Calculated properties

cubic perovskite TiBaO3 / GW (G0W0@PBEsol) / calculated band gap 3.1 eV [measured: band gap = 3.41 eV (thermal gap from high-temperature equilibrium conductivity (above 600 C), conductivity minimum vs PO2)]
Au3AgSn3 [Cm] / r2SCAN / min. Sn–1NN distance 2.719 Å / longest Sn–X distance (X = first-shell neighbor) 3.217 Å
ordered Ba0.25Ca0.75O3 [C2, monoclinic] / r²SCAN0 / calculated band gap 5.8 eV
Al2YCNO [R-3m, rhombohedral], on the lattice of ScAl2CNO / mTASK / calculated band gap 0.6 eV